Computed values

Calculations on a Cd substitutional on Ga paired with a Cd substitutional on Ga in hexagonal GaN (spin state with total moment 2 μB for defect charge 0 and 1 μB for defect charge -1) with HSE yield an acceptor ionization energy (0/-) of 0.38 eV and a (0/-) defect level below the bottom of the conduction band of 2.84 eV.

Calculations on a Ga substitutional paired with a Ni interstitial defect in diamond cubic Si (space group Fd3̄m) (spin state with total moment 1 μB for defect charge 0 and 0 μB for defect charge -1) with r²SCAN (remark: this method missed its lab check) yield an acceptor ionization energy (0/-) of 0.37 eV and a (0/-) defect level below the bottom of the conduction band of 0.41 eV.

Calculations on NO_Se in free-standing monolayer 1T-PtSe₂ with r2SCAN+rVV10 + spin-orbit coupling (remark: depends on the cell's size; such values missed their lab check) yield an acceptor ionization energy (0/-) of 1.13 eV, a (0/-) defect level below the bottom of the conduction band of 0.27 eV and a Fermi-level position of the 0/-1 charge-state transition, with the vacuum level as zero of -4.62 eV.

Calculations on a Ni substitutional on B in cubic BAs (spin state with total moment 2 μB for defect charge -1 and 1 μB for defect charge -2) with DD-r2SCAN yield a (-/2-) defect level above the top of the valence band of 1.67 eV and a (-/2-) defect level below the bottom of the conduction band of 0.21 eV.

With HSE, we obtain for a Co substitutional on Al in rhombohedral perovskite AlLaO₃ (remark: not converged with the cell's size; less sure for a partly filled d or f shell; r2SCAN misplaces the host's 4f levels; a charge may not be stable; the host's gap may be too narrow; this method missed its lab check) a (2+/+) defect level above the top of the valence band of 0.00 eV and a (2+/+) defect level below the bottom of the conduction band of 5.48 eV.

With HSE, we obtain for a Co interstitial defect in B-Nb₂O₅ (space group C2/c) (remark: a lower state may be missing; less sure for a partly filled d or f shell; an unsure finite-size correction; the carriers may be the host's own; a charge may not be stable; the host's gap is unsure; this method missed its lab check) a (7+/4+) defect level above the top of the valence band of 0.33 eV and a (7+/4+) defect level below the bottom of the conduction band of 3.75 eV.

Calculations on a Ca substitutional on Sb in orthorhombic Sb₂S₃ (Wyckoff 4c, CN = 6 (S), d_avg = 2.84 Å) with HSE (remark: a lower state may be missing; not checked against measurements) yield a (+/-) defect level above the top of the valence band of 0.54 eV and a (+/-) defect level below the bottom of the conduction band of 1.30 eV.

Calculations on a Pt substitutional on In in ordered In₀.₂₅Al₀.₇₅As (space group P4̄3m) (chemically ordered alloy) with r2SCAN with HSE06 band edges (remark: spin-orbit coupling matters here, and is left out; less sure for a partly filled d or f shell) yield a (+/0) defect level above the top of the valence band of 0.55 eV, a donor ionization energy (+/0) of 1.61 eV, an acceptor ionization energy (0/-) of 1.19 eV, a (0/-) defect level below the bottom of the conduction band of 0.96 eV, a (-/2-) defect level above the top of the valence band of 1.66 eV and a (-/2-) defect level below the bottom of the conduction band of 0.49 eV.

With G₀W₀@r2SCAN + r2SCAN relaxation energies, we obtain for a Si substitutional on O in Al₂MgO₄ spinel (space group Fd3̄m) (remark: the host's gap may be too narrow; not converged with the cell's size; not checked against measurements) a (-/2-) defect level above the top of the valence band of 6.83 eV.

Calculations on a Zn substitutional on Al in ordered Ga₀.₈₇₅Al₀.₁₂₅As (space group F4̄3m) (chemically ordered alloy) with HSE06 + a hydrogenic model with r2SCAN's band mass (remark: spin-orbit coupling matters here, and is left out; not checked against measurements) yield an acceptor ionization energy (0/-) of 0.04 eV and a (0/-) defect level below the bottom of the conduction band of 1.45 eV.

With G₀W₀@r2SCAN + r2SCAN relaxation energies, we obtain for a Pt substitutional on Al in B3 AlP (remark: spin-orbit coupling matters here, and is left out; less sure for a partly filled d or f shell; a charge may not be stable; not converged with the cell's size; not checked against measurements) a (2+/+) defect level above the top of the valence band of 0.35 eV.

Calculations on a Mn substitutional on Al in ordered In₀.₂₅Al₀.₇₅P (space group P4̄3m) (chemically ordered alloy) with DD-RSH-CAM (remark: less sure for a partly filled d or f shell; this method missed its lab check) yield a (+/0) defect level above the top of the valence band of 0.22 eV, a donor ionization energy (+/0) of 2.33 eV, an acceptor ionization energy (0/-) of 0.47 eV and a (0/-) defect level below the bottom of the conduction band of 2.08 eV.